Computed values

Task: estimate the r²SCAN+rVV10 result for scandium antimonide (space group P63/mmc, no. 194) (pressurized to 1 GPa).
Answer: mean density of states in a window of roughly ±0.2 eV centred on E_F 0.190 states/eV per atom and ⟨v_F⟩ 5.084 10⁵ m/s

Task: estimate the AM05 result for Sn3NbGa2N2 (space group P3m1).
Answer: mean density of states in a window of roughly ±0.2 eV centred on E_F 0.431 states/eV per atom

Q: What does rMS-RPBEl give for Rh3NiGa2 (space group P-3m1, no. 164) (+1.5% [0001]/[11-20] shear strain)?
A: The mean density of states in a window of roughly ±0.2 eV centred on E_F is 0.507 states/eV per atom, the electron spin polarization in an energy window around E_F is -47.16 % and the largest local spin magnetic moment μ_spin is 1.014 μ_B.

Q: What does DFT-LDA give for SrPb2Bi (space group P4/mmm, no. 123) ((110) in-plane biaxial strain of -0.8%)?
A: The mean density of states in a window of roughly ±0.2 eV centred on E_F is 0.563 states/eV per atom, the ⟨v_F⟩ is 6.191 10⁵ m/s, the strain energy E_s is 1.102 meV/atom and the direction-averaged in-plane stress σ_ip (positive for tension) is -0.696 GPa.

Q: What does HSE12s give for W2IrNi (space group Pmm2, no. 25) (+1.5% [100] uniaxial strain)?
A: The mean density of states in a window of roughly ±0.2 eV centred on E_F is 0.493 states/eV per atom, the ⟨v_F⟩ is 5.369 10⁵ m/s, the strain energy E_s is 4.459 meV/atom and the uniaxial normal stress (compression negative) is 6.794 GPa.

Task: estimate the SG4 result for Ag7Cu (space group Fm-3m, no. 225).
Answer: mean density of states in a window of roughly ±0.2 eV centred on E_F 0.287 states/eV per atom

Task: estimate the r²SCAN+SOC result for CuRh2Al (space group Fm-3m, no. 225).
Answer: mean density of states in a window of roughly ±0.2 eV centred on E_F 0.895 states/eV per atom

Task: estimate the r2SCAN meta-GGA result for Mg5Y3 (space group I4/mmm, no. 139).
Answer: mean density of states in a window of roughly ±0.2 eV centred on E_F 0.691 states/eV per atom